Simulation summary

| compound | symmetry | system | functional | remark | result |
|---|---|---|---|---|---|
| theta-Al2O3 | C2/m | Mg on Al's site next to N on O's site, in its lowest form at each charge | HSE | the supercell may bias an open shell's anisotropy; not checked against measurements | sensitivity of the defect formation energy to biaxial tensile strain in the (001) plane, charge state +1, electron chemical potential at the VBM -131 meV/%; dE^f/dε under [100] uniaxial tension, charge state +1, E$_F$ = E$_V$ 32 meV/% |
| magnesium oxide | - | Ga substitutional on Mg adjacent to a Mg monovacancy, in its lowest form at each charge | HSEsol | the supercell may bias an open shell's anisotropy; not checked against measurements | biaxial strain coefficient of the defect formation energy ((001) plane, tensile positive), lowest value over all orientations, charge state +1, Fermi energy at the valence-band edge -32 meV/%; maximum dE_f/dε over defect orientations for biaxial tensile strain in the (001) plane, q = +1, E$_F$ at the VBM 6 meV/%; rate of change of the formation energy with uniaxial-stress tensile strain along [110], q = +1, Fermi energy at the valence band edge, lowest value over orientations -21 meV/%; formation energy change per unit tensile strain under [110] uniaxial stress, highest value over orientations, q = +1, E$_F$ at the valence band maximum 3 meV/% |